Calculated properties

An atomically thin sheet of PtHfSe$_4$ was studied in HSE06, where its electron affinity χ equals 4.33 eV.
Within LDA, Cu$_3$Fe (P4/mmm, no. 123) is found to have an average DOS within approximately ±0.2 eV of the Fermi level of 0.635 states/eV per atom, a mean carrier speed at the Fermi energy of 4.279 10⁵ m/s, a spin polarization near the Fermi level of -48.58 % and a largest on-site spin moment of 2.432 μB.
Within LDA, the (1 0 0) surface of AlGa$_4$Sb$_5$ (Imm2, no. 44) (8.8 Å thick layer) (remark: doubtful: it includes the strain energy of another functional's geometry) is found to have a surface energy σ of 0.66 J m-2.
Within PBEsol, the (1 1 0) surface of AlNiMnSi (F$\bar{4}$3m, no. 216) (8.0 Å thick layer) is found to have a magnetic moment per atom of 0.36 Bohr magnetons per atom.
Within PBEsol, the (1 1 0) surface of PtVSi (F$\bar{4}$3m, no. 216) (6.1 Å thick layer) is found to have a magnetic moment per atom of 0.24 Bohr magnetons per atom.
Pb$_3$SnO$_4$ (I4mm, no. 107) was studied in r2SCAN+rVV10, where its calculated min. direct gap equals 2.218 eV.
Within PBE, the (0 1 0) surface of Bi$_4$PO$_4$Cl (C2/m, no. 12) (5.8 Å thick layer) (remark: doubtful) is found to have a work function φ of 3.59 eV.
Within PBEsol+D3(BJ), the (0001) surface of ilmenite-type ZnSnO3 (R-3) (4.7 Å film) is found to have an electron affinity χ of 3.86 eV.